First-principles data

Calculations on Sr2CuAgSb2 (P-6m2, No. 187) with r2SCAN+rVV10 yield a conduction-band density-of-states effective mass of 1.1 m₀, an effective density of states for electrons at T = 300 K of 2.9e+19 cm^-3, an energy separation to the next conduction band of 0.10 eV, a hole effective mass m_p* of 0.16 m₀, a m*_DOS,h of 0.31 m₀ and an effective density of states in the valence band at 300 K of 4.2e+18 cm^-3.
With r2SCAN+rVV10, we obtain for NaCuCl3 (P-1, No. 2) a conduction-band density-of-states effective mass of 24 m₀, an effective density of states for electrons at T = 300 K of 3e+21 cm^-3, an energy distance to the next-lowest conduction band with the same spin orientation of 0.06 eV, a hole effective mass m_p* of 6.9 m₀, a m*_DOS,h of 13 m₀ and an effective density of states in the valence band at 300 K of 1.1e+21 cm^-3.
With r2SCAN+U, we obtain for Co2HAsO6 (P1, No. 1) a conduction-band density-of-states effective mass of 14 m₀, an effective density of states for electrons at T = 300 K of 1.3e+21 cm^-3, an energy distance to the next-lowest conduction band with the same spin orientation of 0.39 eV, a hole effective mass m_p* of 10 m₀, a m*_DOS,h of 13 m₀ and an effective density of states in the valence band at 300 K of 1.1e+21 cm^-3.
With r²SCAN, we obtain for KPO3NH3 (P21/c) a conduction-band density-of-states effective mass of 0.56 m₀, an effective density of states for electrons at T = 300 K of 1.1e+19 cm^-3, an energy separation to the next conduction band of 1.08 eV, a hole effective mass m_p* of 47 m₀, a m*_DOS,h of 19 m₀ and an effective density of states in the valence band at 300 K of 2.1e+21 cm^-3.
Calculations on RbNb2PS10 (Pc, No. 7) with r²SCAN yield a conduction-band density-of-states effective mass of 9.2 m₀, an effective density of states for electrons at T = 300 K of 7e+20 cm^-3, an energy separation to the next conduction band of 0.00 eV, a hole effective mass m_p* of 3.0 m₀, a m*_DOS,h of 7.0 m₀ and an effective density of states in the valence band at 300 K of 4.6e+20 cm^-3.
With r2SCAN+rVV10, we obtain for Rb2LaNdS4 (P2/m, No. 10) a conduction-band density-of-states effective mass of 0.99 m₀, an effective density of states for electrons at T = 300 K of 2.5e+19 cm^-3, an energy separation to the next conduction band of 0.04 eV, a hole effective mass m_p* of 1.2 m₀, a m*_DOS,h of 2.1 m₀ and an effective density of states in the valence band at 300 K of 7.5e+19 cm^-3.
Calculations on C22H28MnN6O10S2 (P-1, No. 2) with r2SCAN+rVV10 yield a conduction-band density-of-states effective mass of 4.1 m₀, an effective density of states for electrons at T = 300 K of 2.1e+20 cm^-3, an energy distance to the next-lowest conduction band with the same spin orientation of 0.26 eV, an energy separation to the opposite-spin conduction band minimum of 0.00 eV, a m*_DOS,h of 11 m₀ and an effective density of states in the valence band at 300 K of 9.6e+20 cm^-3.
With r2SCAN+U, we obtain for ZnFeVO4 (C2/m, No. 12) a conduction-band density-of-states effective mass of 1.4 m₀, an effective density of states for electrons at T = 300 K of 4e+19 cm^-3, an energy distance to the next-lowest conduction band with the same spin orientation of 0.21 eV, an energy separation to the opposite-spin conduction band minimum of 1.42 eV, a hole effective mass m_p* of 2.4 m₀ and a m*_DOS,h of 2.1 m₀.
With r²SCAN, we obtain for Fr3CmSb2O6 (P-3m1, No. 164) a conduction-band density-of-states effective mass of 3.4 m₀, an effective density of states for electrons at T = 300 K of 1.5e+20 cm^-3, an energy distance to the next-lowest conduction band with the same spin orientation of 0.00 eV, a hole effective mass m_p* of 1.7 m₀, a m*_DOS,h of 1.7 m₀ and an effective density of states in the valence band at 300 K of 5.8e+19 cm^-3.
With r2SCAN+rVV10, we obtain for Tl2PtBr2Cl2 (Pmm2) a conduction-band density-of-states effective mass of 0.81 m₀, an effective density of states for electrons at T = 300 K of 1.8e+19 cm^-3, an energy separation to the next conduction band of 2.24 eV, a hole effective mass m_p* of 0.60 m₀, a m*_DOS,h of 0.58 m₀ and an effective density of states in the valence band at 300 K of 1.1e+19 cm^-3.
Calculations on C7H8ClNOZn (P212121) with r2SCAN+rVV10 yield a conduction-band density-of-states effective mass of 3.5 m₀, an effective density of states for electrons at T = 300 K of 1.6e+20 cm^-3, an energy separation to the next conduction band of 0.00 eV, a hole effective mass m_p* of 21 m₀, a m*_DOS,h of 14 m₀ and an effective density of states in the valence band at 300 K of 1.4e+21 cm^-3.
With r2SCAN+rVV10, we obtain for Cs3RbRh2O6 (C2/m, No. 12) a conduction-band density-of-states effective mass of 17 m₀, an effective density of states for electrons at T = 300 K of 1.8e+21 cm^-3, an energy distance to the next-lowest conduction band with the same spin orientation of 0.00 eV, a m*_DOS,h of 21 m₀, an effective density of states in the valence band at 300 K of 2.3e+21 cm^-3 and an energy separation to the next valence band of the same spin of 0.01 eV.
With r2SCAN+rVV10, we obtain for TlYSiS4 (P21/m, No. 11) a conduction-band density-of-states effective mass of 1.6 m₀, an effective density of states for electrons at T = 300 K of 5e+19 cm^-3, an energy separation to the next conduction band of 0.22 eV, a hole effective mass m_p* of 1.3 m₀, a m*_DOS,h of 1.8 m₀ and an effective density of states in the valence band at 300 K of 5.9e+19 cm^-3.
With r²SCAN, we obtain for LiRaCuF6 (P312, No. 149) a conduction-band density-of-states effective mass of 28 m₀, an effective density of states for electrons at T = 300 K of 3.7e+21 cm^-3, an energy distance to the next-lowest conduction band with the same spin orientation of 0.00 eV, a hole effective mass m_p* of 9.4 m₀, a m*_DOS,h of 10 m₀ and an effective density of states in the valence band at 300 K of 8.2e+20 cm^-3.
Calculations on Ag3Mg2SbO6 (P3112, No. 151) with r²SCAN yield a conduction-band density-of-states effective mass of 0.48 m₀, an effective density of states for electrons at T = 300 K of 8.2e+18 cm^-3, an energy separation to the next conduction band of 0.62 eV, a hole effective mass m_p* of 1.9 m₀, a m*_DOS,h of 11 m₀ and an effective density of states in the valence band at 300 K of 9.6e+20 cm^-3.
Calculations on IrSe2F (C2/m, No. 12) with r²SCAN yield a conduction-band density-of-states effective mass of 0.45 m₀, an effective density of states for electrons at T = 300 K of 7.5e+18 cm^-3, an energy separation to the next conduction band of 0.91 eV, a hole effective mass m_p* of 0.62 m₀, a m*_DOS,h of 1.2 m₀ and an effective density of states in the valence band at 300 K of 3.4e+19 cm^-3.
Calculations on Ba2Lu2O5 (Ima2, No. 46) with r²SCAN yield a conduction-band density-of-states effective mass of 0.54 m₀, an effective density of states for electrons at T = 300 K of 1e+19 cm^-3, an energy separation to the next conduction band of 1.38 eV, a hole effective mass m_p* of 1.1 m₀, a m*_DOS,h of 2.4 m₀ and an effective density of states in the valence band at 300 K of 9.2e+19 cm^-3.
With r²SCAN, we obtain for Na2CePrS4 (P2/m, No. 10) a conduction-band density-of-states effective mass of 1.0 m₀, an effective density of states for electrons at T = 300 K of 2.6e+19 cm^-3, an energy distance to the next-lowest conduction band with the same spin orientation of 0.00 eV, an energy separation to the opposite-spin conduction band minimum of 0.08 eV, a m*_DOS,h of 15 m₀ and an effective density of states in the valence band at 300 K of 1.4e+21 cm^-3.
Calculations on Na2SrMg(PO4)2 (P21/c, No. 14) with r²SCAN yield a conduction-band density-of-states effective mass of 0.47 m₀, an effective density of states for electrons at T = 300 K of 8.2e+18 cm^-3, an energy separation to the next conduction band of 0.84 eV, a hole effective mass m_p* of 11 m₀, a m*_DOS,h of 7.6 m₀ and an effective density of states in the valence band at 300 K of 5.3e+20 cm^-3.
With r²SCAN, we obtain for Pb2Cu(PO4)2 (C2/m) a conduction-band density-of-states effective mass of 9.7 m₀, an effective density of states for electrons at T = 300 K of 7.6e+20 cm^-3, an energy distance to the next-lowest conduction band with the same spin orientation of 2.33 eV, a hole effective mass m_p* of 8.3 m₀, a m*_DOS,h of 8.7 m₀ and an effective density of states in the valence band at 300 K of 6.4e+20 cm^-3.
With r²SCAN, we obtain for Ba2PtO3 (Immm, No. 71) a conduction-band density-of-states effective mass of 1.7 m₀, an effective density of states for electrons at T = 300 K of 5.3e+19 cm^-3, an energy separation to the next conduction band of 1.84 eV, a hole effective mass m_p* of 1.7 m₀, a m*_DOS,h of 3.5 m₀ and an effective density of states in the valence band at 300 K of 1.6e+20 cm^-3.
With r²SCAN, we obtain for CuAl3As2Se2 (P-4m2, No. 115) a conduction-band density-of-states effective mass of 1.1 m₀, an effective density of states for electrons at T = 300 K of 2.9e+19 cm^-3, an energy separation to the next conduction band of 0.00 eV, a hole effective mass m_p* of 1.1 m₀, a m*_DOS,h of 2.5 m₀ and an effective density of states in the valence band at 300 K of 1e+20 cm^-3.
With r²SCAN, we obtain for TlAlCr2O8 (C2/m, No. 12) a conduction-band density-of-states effective mass of 3.8 m₀, an effective density of states for electrons at T = 300 K of 1.9e+20 cm^-3, an energy separation to the next conduction band of 0.20 eV, a hole effective mass m_p* of 2.6 m₀, a m*_DOS,h of 9.0 m₀ and an effective density of states in the valence band at 300 K of 6.8e+20 cm^-3.
Calculations on CsCaTbBr6 (P-31c, No. 163) with r2SCAN+rVV10 yield a conduction-band density-of-states effective mass of 12 m₀, an effective density of states for electrons at T = 300 K of 1.1e+21 cm^-3, an energy separation to the next conduction band of 0.00 eV, a hole effective mass m_p* of 5.2 m₀, a m*_DOS,h of 11 m₀ and an effective density of states in the valence band at 300 K of 9e+20 cm^-3.
Calculations on half-Heusler LiAlSn with r²SCAN yield a conduction-band density-of-states effective mass of 1.7 m₀, an effective density of states for electrons at T = 300 K of 5.3e+19 cm^-3, an energy separation to the next conduction band of 0.28 eV, a hole effective mass m_p* of 0.16 m₀, a m*_DOS,h of 1.3 m₀ and an effective density of states in the valence band at 300 K of 3.8e+19 cm^-3.
Calculations on Tl2BiScS4 (P2/m) with r2SCAN+rVV10 yield a conduction-band density-of-states effective mass of 0.31 m₀, an effective density of states for electrons at T = 300 K of 4.3e+18 cm^-3, an energy separation to the next conduction band of 0.23 eV, a hole effective mass m_p* of 0.49 m₀, a m*_DOS,h of 0.52 m₀ and an effective density of states in the valence band at 300 K of 9.5e+18 cm^-3.
With r2SCAN+rVV10, we obtain for YMnInSe3 (P21/m, No. 11) a conduction-band density-of-states effective mass of 1.1 m₀, an effective density of states for electrons at T = 300 K of 2.9e+19 cm^-3, an energy distance to the next-lowest conduction band with the same spin orientation of 0.02 eV, a hole effective mass m_p* of 0.90 m₀, a m*_DOS,h of 0.89 m₀ and an effective density of states in the valence band at 300 K of 2.1e+19 cm^-3.
Calculations on ErScO2Te (P21/m, No. 11) with r²SCAN yield a conduction-band density-of-states effective mass of 1.3 m₀, an effective density of states for electrons at T = 300 K of 3.7e+19 cm^-3, an energy separation to the next conduction band of 0.00 eV, a hole effective mass m_p* of 0.52 m₀, a m*_DOS,h of 1.5 m₀ and an effective density of states in the valence band at 300 K of 4.4e+19 cm^-3.
With r2SCAN+rVV10, we obtain for Ac2GeI2 (R-3m, No. 166) a conduction-band density-of-states effective mass of 2.5 m₀, an effective density of states for electrons at T = 300 K of 9.7e+19 cm^-3, an energy separation to the next conduction band of 1.89 eV, a hole effective mass m_p* of 0.93 m₀, a m*_DOS,h of 4.6 m₀ and an effective density of states in the valence band at 300 K of 2.4e+20 cm^-3.
Calculations on Tl2AuAsBr6 (P1, No. 1) with r2SCAN+rVV10 yield a conduction-band density-of-states effective mass of 0.51 m₀, an effective density of states for electrons at T = 300 K of 9.2e+18 cm^-3, an energy separation to the next conduction band of 1.00 eV, a hole effective mass m_p* of 0.99 m₀, a m*_DOS,h of 2.0 m₀ and an effective density of states in the valence band at 300 K of 7.1e+19 cm^-3.
With r2SCAN+rVV10, we obtain for C18H26N2O10P2 (P-1) a conduction-band density-of-states effective mass of 3.2 m₀, an effective density of states for electrons at T = 300 K of 1.4e+20 cm^-3, an energy separation to the next conduction band of 0.36 eV, a hole effective mass m_p* of 8.5 m₀, a m*_DOS,h of 10 m₀ and an effective density of states in the valence band at 300 K of 8.5e+20 cm^-3.
Calculations on ordered ZnSe0.75S0.25 (R3m, No. 160) with r²SCAN yield a conduction-band density-of-states effective mass of 0.15 m₀, an effective density of states for electrons at T = 300 K of 1.4e+18 cm^-3, an energy separation to the next conduction band of 1.01 eV, a hole effective mass m_p* of 0.73 m₀, a m*_DOS,h of 1.6 m₀ and an effective density of states in the valence band at 300 K of 5e+19 cm^-3.